Calculated properties

Crystal	Case	Method	Remark	gas-phase electronic term ΔE‡_gas of the Gibbs energy of activation at 25 °C [kJ/mol]	Continuum solvation contribution to ΔG‡ at 25 °C [kJ/mol]	Vibrational zero-point term in the activation Gibbs energy at T = 25 °C [kJ/mol]	Thermal enthalpy term in the activation free energy at 25 °C [kJ/mol]	ΔG‡ − ΔH‡ at 25 °C (entropic term, −TΔS‡) [kJ/mol]
zirconium silicate model compound Si(OH)<sub>3</sub>-OZr(OH)<sub>3</sub> undergoing Si–O cleavage by HF<sub>2</sub>⁻ in aqueous medium	associative pathway, 3 additional explicit waters, etchant concentration 1 mol/L	ωB97M-V/SMD//B3LYP-D4	this method missed its lab check; the metal has fewer neighbors than in many solids, so may react far more easily than its film; the metal may hold too few waters; forms with a further bridge, which can be much lower, were left out	65.8	-16.8	-6.1	-2.0	4.9
aqueous cleavage of the Si-O bond of Si(OH)2(O⁻)-OSiH3 (a cluster model of SiO2 in an alkali) by HF	associative pathway, 3 additional explicit waters, etchant concentration 1 mol/L	ωB97M-V/SMD//B3LYP-D4	this method missed its lab check	36.4	6.0	-0.8	-0.9	3.1
aqueous-phase Ge–Ge cleavage reaction of GeH(OH)<sub>2</sub>-GeH<sub>3</sub> (a cluster model for Ge) with HF	associative pathway, 3 additional explicit waters, etchant concentration 1 mol/L	ωB97M-V/SMD//B3LYP-D4	this method missed its lab check; ωB97M-V's barriers for Ge and SiGe are far above those from measured etch rates	79.3	3.6	5.9	-2.2	54.9
aqueous cleavage of the Ti-N bond of Ti(OOH)(OH)2-NHTi(OH)3 (a cluster model of titanium nitride in peroxide) by HCl	3 more waters included explicitly, 1 mol dm⁻³ etchant with its components already associated, metal first takes up the new ligand	ωB97M-V/SMD//B3LYP-D4	this method missed its lab check; the metal has fewer neighbors than in many solids, so may react far more easily than its film; the metal may hold too few waters; ωB97M-V's barriers on metals are below measured ones; forms with a further bridge, which can be much lower, were left out	31.9	13.2	-9.2	-2.1	4.0
Si–O bond-breaking reaction between HF and the borosilicate glass model anion Si(OH)<sub>3</sub>-OB(OH)<sub>3</sub>⁻ under aqueous conditions	associative pathway, 3 additional explicit waters, etchant concentration 1 mol/L	ωB97M-V/SMD//B3LYP-D4	this method missed its lab check	78.7	-13.4	-8.2	-2.1	5.0
Si–C bond scission in SiF<sub>3</sub>-CH<sub>3</sub>, a molecular model of low-k organosilicate glass, via acidic hydrolysis with H<sub>3</sub>O⁺ in water	associative pathway, 2 additional explicit waters, etchant concentration 1 mol/L	ωB97M-V/SMD//B3LYP-D4	this method missed its lab check; probably too high, as the hydronium must stay beside the bond	180.2	-38.2	-4.7	-1.6	50.7
the aqueous cleavage of the Ge-Ge bond of GeH2(GeH3)-GeH3 (a cluster model of germanium) by H3PO4	3 further explicit waters, etchant at 1 mol/L, direct path with no adduct	ωB97M-V/SMD//B3LYP-D4	this method missed its lab check; ωB97M-V's barriers for Ge and SiGe are far above those from measured etch rates	104.6	9.6	-0.9	-1.2	57.0
aqueous cleavage of the Si-H bond of Si(OSiH3)(SiH3)2-H (a cluster model of silicon's native oxide) by water	model with 3 extra explicit waters, reacting associatively in pure water	ωB97M-V/SMD//B3LYP-D4	this method missed its lab check	75.6	-21.2	-6.8	-1.7	48.0
cleavage of the Ga–P bond by aqueous HF<sub>2</sub>⁻ in the Ga(OH)<sub>2</sub>(H<sub>2</sub>O)-PH<sub>2</sub> cluster model of GaP	microsolvated by 3 extra waters, 1 mol/L etchant, metal binds the entering ligand first	ωB97M-V/SMD//B3LYP-D4	this method missed its lab check; the metal has fewer neighbors than in many solids, so may react far more easily than its film; the metal may hold too few waters; ωB97M-V's barriers on metals are below measured ones	110.4	-23.2	-11.8	-3.6	7.8
the aqueous cleavage of the Zr-N bond of ZrF3-NHZr(OH)3 (a cluster model of the oxidised surface of a nitride of Zr) by H2O2 (keeping its O-O bond)	3 further explicit waters, etchant at 1 mol/L, a path on which the metal first binds the new group	ωB97M-V/SMD//B3LYP-D4	this method missed its lab check; the metal has fewer neighbors than in many solids, so may react far more easily than its film; the metal may hold too few waters; ωB97M-V's barriers on metals are below measured ones; forms with a further bridge, which can be much lower, were left out	5.5	57.9	-9.4	0.6	-1.8
NH<sub>2</sub>O⁻ attack on Si(SiH<sub>3</sub>)<sub>3</sub>-H (a cluster representing silicon) with Si–H cleavage in water	associative pathway, 3 additional explicit waters, etchant concentration 1 mol/L	ωB97M-V/SMD//B3LYP-D4	this method missed its lab check	-14.4	38.6	-0.8	0.8	51.9
Ge–Si bond cleavage in GeH<sub>2</sub>(SiH<sub>3</sub>)-SiH<sub>3</sub> (SiGe cluster model) by HO<sub>2</sub>⁻ in aqueous solution with the anion's O–O bond left intact	direct mechanism with no adduct intermediate, 3 additional explicit waters, etchant concentration 1 mol/L	ωB97M-V/SMD//B3LYP-D4	this method missed its lab check; rough, as its top isn't a saddle; ωB97M-V's barriers for Ge and SiGe are far above those from measured etch rates	18.9	50.0	1.4	2.7	45.8
titanium–oxygen bond rupture by H<sub>2</sub>O<sub>2</sub> in water, with the oxygen–oxygen bond preserved, for the Ti(OH)<sub>3</sub>–OSi(OH)<sub>3</sub> cluster representing titanium silicate	microsolvated by 3 extra waters, 1 mol/L etchant, metal binds the entering ligand first	ωB97M-V/SMD//B3LYP-D4	this method missed its lab check; a lower path may exist; the metal has fewer neighbors than in many solids, so may react far more easily than its film; the metal may hold too few waters; ωB97M-V's barriers on metals are below measured ones; forms with a further bridge, which can be much lower, were left out	-89.2	59.7	11.8	-6.3	68.3
reaction of Si(OH)<sub>3</sub>-SiH<sub>3</sub> with H<sub>2</sub>O<sub>2</sub>/HF in water (Si-Si bond oxidation, silicon cluster model)	multi-step oxidation pathway, 3 extra explicit waters, 1 mol L⁻¹ pre-associated etchant	ωB97M-V/SMD//B3LYP-D4	this method missed its lab check	7.5	34.1	3.1	-2.4	56.3
silicon nitride wet-etch step in which aqueous HF with acetic acid breaks the Si-N bond of the model cluster SiF<sub>3</sub>-NHSiH<sub>3</sub>	3 extra explicit H2O, [preassociated etchant] = 1 M, associative mechanism	ωB97M-V/SMD//B3LYP-D4	this method missed its lab check; ωB97M-V's Si-N barriers are far below those from measured etch rates	24.9	33.1	-9.8	2.2	-7.6
reaction of H<sub>3</sub>O⁺(aq) with the Ga<sub>2</sub>O<sub>3</sub> model cluster Ga(OH)F(H<sub>2</sub>O)-OGa(OH)<sub>2</sub>(H<sub>2</sub>O) that hydrolyzes the Ga–O bond	3 extra explicit H2O, [etchant] = 1 M, hydrolysis pathway	ωB97M-V/SMD//B3LYP-D4	this method missed its lab check; the metal has fewer neighbors than in many solids, so may react far more easily than its film; the metal may hold too few waters; ωB97M-V's barriers on metals are below measured ones; forms with a further bridge, which can be much lower, were left out	99.2	-55.3	-5.8	0.3	-2.1
the aqueous cleavage of the Si-O bond of SiF3-OGe(OH)3 (a cluster model of SiGe's oxide) by HF2⁻	3 further explicit waters, etchant at 1 mol/L, associative path	ωB97M-V/SMD//B3LYP-D4	this method missed its lab check	-58.1	86.7	-1.2	0.5	-4.0
the aqueous cleavage of the B-O bond of B(OH)2-OSi(OH)3 (a cluster model of borosilicate glass) by NH2OH (by its O)	3 further explicit waters, etchant at 1 mol/L, associative path	ωB97M-V/SMD//B3LYP-D4	this method missed its lab check	9.5	-25.4	7.1	-3.5	62.0
breaking of the Si-N bond of the SiN_x model cluster Si(NH<sub>2</sub>)<sub>2</sub>F-NHSiH<sub>3</sub> by the HF/H<sub>3</sub>O⁺ pair in water	3 extra explicit H2O, [preassociated etchant] = 1 M, associative mechanism	ωB97M-V/SMD//B3LYP-D4	this method missed its lab check; probably overstates the barrier, as another protonated group would leave first; ωB97M-V's Si-N barriers are far below those from measured etch rates	31.1	9.9	-9.7	3.0	-7.6
aqueous cleavage of the Ge-O bond of GeH2(GeH3)-OH (a cluster model of germanium) by F⁻	associative pathway, 3 additional explicit waters, etchant concentration 1 mol/L	ωB97M-V/SMD//B3LYP-D4	this method missed its lab check; rough, as its top isn't a saddle	0.7	29.9	0.1	0.9	47.9
aqueous etch step in which water, assisted by H<sub>3</sub>PO<sub>4</sub>, cleaves the Si-Si bond of the Si cluster model SiH<sub>2</sub>(SiH<sub>3</sub>)-SiH<sub>3</sub>	direct mechanism with no adduct intermediate, 3 additional explicit waters, etchant concentration 1 mol/L	ωB97M-V/SMD//B3LYP-D4	this method missed its lab check	124.7	-31.9	-1.0	0.1	51.1
wet-etch step in which aqueous F⁻ breaks the Ge-H bond of the germanium model cluster GeH(GeH<sub>3</sub>)(OH)-H	associative pathway, 3 additional explicit waters, etchant concentration 1 mol/L	ωB97M-V/SMD//B3LYP-D4	this method missed its lab check; rough, as its top isn't a saddle; ωB97M-V's barriers for Ge and SiGe are far above those from measured etch rates	38.3	49.5	-0.1	-3.8	61.9
Ga silicate Si-O scission by F⁻(aq) (cluster model Si(OH)<sub>3</sub>-OGa(OH)<sub>2</sub>(H<sub>2</sub>O))	associative pathway, 3 additional explicit waters, etchant concentration 1 mol/L	ωB97M-V/SMD//B3LYP-D4	this method missed its lab check; a lower path may exist; the metal has fewer neighbors than in many solids, so may react far more easily than its film; the metal may hold too few waters; forms with a further bridge, which can be much lower, were left out	28.7	46.2	-3.6	0.6	-3.2
aqueous-phase peracetic acid oxidation of the Ge-Si bond in a GeH<sub>2</sub>(OH)-SiH<sub>3</sub> cluster representing SiGe	stepwise oxidative pathway, 1 M etchant, 3 added explicit waters	ωB97M-V/SMD//B3LYP-D4	this method missed its lab check; ωB97M-V's barriers for Ge and SiGe are far above those from measured etch rates	10.6	13.1	3.0	-0.9	53.6